DFT results

## LiTlSSe (Cc)
PET-OMat-S (machine-learned potential) results
formation enthalpy: -0.6 eV atom⁻¹

## sodium iridium sulfide (NaIrS2) (P6_3/mmc)
TPSS results
remark: doubtful: it includes the strain energy of another functional's geometry
formation enthalpy: -0.6 eV atom⁻¹

## magnesium cadmium zinc selenide (Mg2CdZnSe4) (P-4m2)
HSE06 results
remark: doubtful: it includes the strain energy of another functional's geometry
formation enthalpy: -1.1 eV atom⁻¹

## calcium strontium arsenide (CaSr2As2) (P-3m1)
LDA results
formation enthalpy: -1.1 eV atom⁻¹

## titanium tantalum carbide (Ti2Ta2C3) (C2/m)
r2SCAN results
formation enthalpy: -0.9 eV atom⁻¹

## magnesium zinc sulfide (MgZnS2) (I-42d)
PBEsol results
formation enthalpy: -1.1 eV atom⁻¹

## Sr-La-Au-Ga compound SrLaAuGa (F-43m)
HSE06 results
formation enthalpy: -0.6 eV atom⁻¹

## AgGa2Ge (P4/mmm)
WC results
formation enthalpy: 0.1 eV atom⁻¹

## Ag-Cd-Ga compound AgCd2Ga (R3m)
SOGGA results
formation enthalpy: 0.0 eV atom⁻¹

## Ca3BPO3 (P6_3/mmc)
SCAN+rVV10 results
formation enthalpy: -2.7 eV atom⁻¹

## rubidium potassium zinc arsenide (RbKZn2As2) (P-3m1)
LDA results
formation enthalpy: -0.4 eV atom⁻¹

## Y-Pd-Zn compound Y3PdZn2 (P-3m1)
HSE06 results
formation enthalpy: -0.6 eV atom⁻¹

## Cu2InBSe4 (I-4)
r2SCAN+SOC results
remark: doubtful: it includes the strain energy of another functional's geometry
formation enthalpy: -0.3 eV atom⁻¹

## Ge5S2Se3 (R-3m)
PBEsol results
formation enthalpy: -0.3 eV atom⁻¹

## TiPtPd (P4/nmm)
MACE-MPA-0 (machine-learned potential) results
formation enthalpy: -0.8 eV atom⁻¹

## K2TlInBr4 (P2/m)
LDA results
remark: doubtful: it includes the strain energy of another functional's geometry
formation enthalpy: -1.4 eV atom⁻¹